First-principles data

amorphous Al$_2$O$_3$ with 7.2×10¹⁴ OH/cm², MoCl5 adsorbed on a full inhibitor layer of pyrrole (bound by pyrrole + OH* → C4H4N* + H2O; 2.7 per nm²), less one molecule per cell,, simulation cell cross-section 1.11 nm² | HSE06-D3(BJ)//r2SCAN+rVV10 (remark: not checked against measurements; its electronic state is in doubt; one patch of a glass that a learned potential made; the slab has a lower form) | molecular ΔE$_{ads}$ (negative for binding) -1.79 eV
amorphous HfO2 with 6.7 OH per nm², (cyclopentadienyl)tris(dimethylamido)hafnium adsorbed on a full inhibitor layer of butanethiol (bound by BuSH + OH* → C4H9S* + H2O; 3.3 per nm²), less one molecule per cell,, 1.19 nm² cell | optB88-vdW//r2SCAN+rVV10 (remark: not checked against measurements; one patch of a glass that a learned potential made) | molecular ΔE$_{ads}$ (negative for binding) -1.08 eV
methylated amorphous SiO2 (a model of SiOCH), with 2.8 Si-CH3 and 1.4 OH per nm², hexanethiol adsorbed, 1.45 nm² cell | ωB97M-V//r2SCAN+rVV10 (remark: not checked against measurements; one patch of a glass that a learned potential made; the slab may have a lower form) | molecular ΔE$_{ads}$ (negative for binding) -0.92 eV
bare W(110), MoCl5 adsorbed on a full inhibitor layer of bis(dimethylamino)dimethylsilane (bound by SiMe2(NMe2)2 → SiC4H12N* + C2H6N*; 1.3 per nm²), 1.48 nm² cell | r2SCAN+rVV10 (remark: not checked against measurements; the adsorbed precursor is ionized, so this holds only at about one per cell) | molecular ΔE$_{ads}$ (negative for binding) -2.11 eV